DFT results

Formula  Space group  Theory  Result  lab value
ordered Ga0.4Al0.6  R-3m  r²SCAN  crystal density 4.42 g/cm3; energy relative to competing phases 44 meV/atom; cohesive energy per atom 3.25 eV per atom; DOS(E_F) 0.37 per eV per atom  -
Cd2Ti  P6/mmm  optB86b-vdW  crystal density 7.89 g/cm3; DOS(E_F) 1.082 per eV per atom  -
Nb4TaTi2  R-3m  r²SCAN  crystal density 8.63 g/cm3; energy relative to competing phases 28 meV/atom; cohesive energy per atom 6.10 eV per atom; DOS(E_F) 1.34 per eV per atom  -
Ti2LuNdO7  Ima2  r2SCAN+U  crystal density 6.59 g/cm3  -
Ba5Bi6O18  P321  r²SCAN  crystal density 7.74 g/cm3; energy relative to competing phases 21 meV/atom; cohesive energy per atom 4.41 eV per atom; DOS(E_F) 0.10 per eV per atom  -
ordered Lu2Hf0.5Ti1.5O7  Cc  r2SCAN+U  crystal density 7.93 g/cm3  -
SnP2Se3S3  R3  r2SCAN+rVV10  crystal density 3.87 g/cm3; energy relative to competing phases 8 meV/atom; cohesive energy per atom 3.39 eV per atom  -
Y2Sc3S6  C2/m  r2SCAN+rVV10  crystal density 3.73 g/cm3; energy relative to competing phases 4 meV/atom; cohesive energy per atom 5.91 eV per atom; DOS(E_F) 0.42 per eV per atom  -
NbSiB  Pmmm  r²SCAN  crystal density 6.20 g/cm3; energy relative to competing phases 26 meV/atom; DOS(E_F) 0.16 per eV per atom  -
ordered RbGa0.5Al0.5Sn2  C2  r²SCAN  crystal density 5.02 g/cm3; energy relative to competing phases 70 meV/atom; cohesive energy per atom 2.79 eV per atom  -
Sc2Ba3O6  I4/mmm  r²SCAN  crystal density 5.38 g/cm3; energy relative to competing phases -11 meV/atom; cohesive energy per atom 6.16 eV per atom  -
ordered Sn0.5Ge0.5Te  R3m  r²SCAN  crystal density 5.62 g/cm3; energy relative to competing phases 11 meV/atom; cohesive energy per atom 3.06 eV per atom  -
BiSr4O3  R-3m  r2SCAN+rVV10  crystal density 6.04 g/cm3; energy relative to competing phases 145 meV/atom; cohesive energy per atom 4.75 eV per atom; DOS(E_F) 0.16 per eV per atom  -
Ba7ThB6O18  R-3  r²SCAN  crystal density 5.12 g/cm3; energy relative to competing phases 10 meV/atom; cohesive energy per atom 6.49 eV per atom  -
LiInGaGeSb  R3m  r2SCAN+rVV10  crystal density 5.32 g/cm3; cohesive energy per atom 3.08 eV per atom; DOS(E_F) 0.002 per eV per atom  -
TmHO  Pnma  r²SCAN  crystal density 8.79 g/cm3; energy relative to competing phases 5 meV/atom  -
GaAlF6  R32  r²SCAN  crystal density 3.94 g/cm3; energy relative to competing phases 4 meV/atom; cohesive energy per atom 4.85 eV per atom  -
Be2Mo2C3  P63/mmc  r²SCAN  crystal density 6.70 g/cm3; energy relative to competing phases -6 meV/atom; cohesive energy per atom 6.18 eV per atom; DOS(E_F) 0.12 per eV per atom  -
Ti2PbBaO6  P3m1  r²SCAN  crystal density 7.00 g/cm3; energy relative to competing phases 11 meV/atom; cohesive energy per atom 6.09 eV per atom  -
Zn(OH)2  P212121  r²SCAN  crystal density 3.15 g/cm3; energy relative to competing phases -1 meV/atom; cohesive energy per atom 3.63 eV per atom  density = 3.053 g/cm³ (ε)
Cu2La2O5  Pbam  r2SCAN+U  crystal density 7.10 g/cm3; energy relative to competing phases 17 meV/atom  -
W24HfO50  P3  r2SCAN+U  crystal density 10.90 g/cm3  -
Ni2MnGe3  Pnma  r²SCAN  crystal density 7.70 g/cm3; energy relative to competing phases 55 meV/atom; cohesive energy per atom 4.23 eV per atom; DOS(E_F) 0.33 per eV per atom  -
C15 YFe2  Fd-3m  r²SCAN  crystal density 6.71 g/cm3; energy relative to competing phases 60 meV/atom; cohesive energy per atom 4.44 eV per atom; DOS(E_F) 1.15 per eV per atom  -
HfTa4Fe6Sb5  I-4  r²SCAN  crystal density 11.46 g/cm3; energy relative to competing phases 86 meV/atom; cohesive energy per atom 5.07 eV per atom  -
Mg2B2O  R-3m  LDA  crystal density 3.10 g/cm3; energy relative to competing phases 79 meV/atom; DOS(E_F) 0.14 per eV per atom  -
Ag3Sr7  P63mc  r²SCAN  crystal density 3.82 g/cm3; cohesive energy per atom 2.29 eV per atom  -
BiPbSbTe  R3m  r²SCAN  crystal density 7.90 g/cm3; energy relative to competing phases 34 meV/atom; cohesive energy per atom 2.70 eV per atom  -
Sn4As3Se  R-3m  r²SCAN  crystal density 6.61 g/cm3; cohesive energy per atom 3.13 eV per atom; DOS(E_F) 0.468 per eV per atom  -
Fe2YB2  I4/mmm  r²SCAN  crystal density 6.19 g/cm3; energy relative to competing phases 48 meV/atom; cohesive energy per atom 5.51 eV per atom; DOS(E_F) 0.33 per eV per atom  -
Rh4Cu3O8  R-3m  r²SCAN  crystal density 6.48 g/cm3; energy relative to competing phases 56 meV/atom; cohesive energy per atom 4.52 eV per atom; DOS(E_F) 0.11 per eV per atom  -
ordered CdTe0.25Se0.25S0.5  I-42m  r2SCAN+rVV10  crystal density 5.33 g/cm3; energy relative to competing phases 24 meV/atom; cohesive energy per atom 2.76 eV per atom  -